Dion–Jacobson RbPb2Nb3O10: theory against experiment

### Band gap
| source | value | notes |
|---|---|---|
| HSE06 | 2.47 eV | calculated |
| r2SCAN | 1.82 eV | calculated |
| measured | 2.6 eV | - |